DFT results

According to a collision-limit estimate on PBE0-D3(BJ) with Lindemann falloff, the gas-phase reaction Al(CH3)Br2 → Al(CH3)Br + Br (remark: not checked against measurements) has a log10 of an upper bound on the rate constant in s⁻¹ (300 °C, in 100 Pa of N2) of -21.0.
According to a collision-limit estimate on r2SCAN-D4//PBE0-D3(BJ) with Lindemann falloff, the gas-phase reaction Sc(Me-amd)3 → Sc(Me-amd)2 + Me-amd (Me-amd: N,N'-dimethylacetamidinate) (remark: not checked against measurements) has a log10 of an upper bound on the rate constant in s⁻¹ (300 °C, in 100 Pa of N2) of -18.9.
At the transition-state theory on ωB97M(2)//PBE0-D3(BJ) with Lindemann falloff level, the gas-phase reaction Cu(Me-amd) → CuH + CH3NC(CH3)NCH2 (Me-amd: N,N'-dimethylacetamidinate) (remark: the same calculation in ωB97M-V missed its lab check on main-group rates; the saddle lies below the separated products) shows a log10 of an upper bound on the rate constant in s⁻¹ (300 °C, in 100 Pa of N2) of 2.3.
At the level of a collision-limit estimate on PBE0-D3(BJ) with Lindemann falloff, the gas-phase reaction HfCpCl3 → HfCl3 + Cp (remark: not checked against measurements) shows a log10 of an upper bound on the rate constant in s⁻¹ (300 °C, in 100 Pa of N2) of -19.4.
At the level of a collision-limit estimate on ωB97M(2)//PBE0-D3(BJ) with Lindemann falloff, the gas-phase reaction cyclo[C(CHCHO)CHCHCHCH] → cyclo[C(CHCO)CHCHCHCH] + H (remark: not checked against measurements) shows a log10 of an upper bound on the rate constant in s⁻¹ (300 °C, in 100 Pa of N2) of -11.4.